DFT results

Within rev-vdW-DF2, Si3H8 adsorbed on Si-terminated ZrSi2(021) (axes c < a < b) (remark: a pose with a barely broken bond is lower; some starts fell apart, so it may be short-lived) is found to have a shortest bond from adsorbate Si to surface Zr of 3.36 Å, a shortest bond from adsorbate H to surface Zr of 2.10 Å, a longest Si-H bond length within the adsorbate of 1.53 Å and a Si-Si bond length within the adsorbate of 2.35 Å.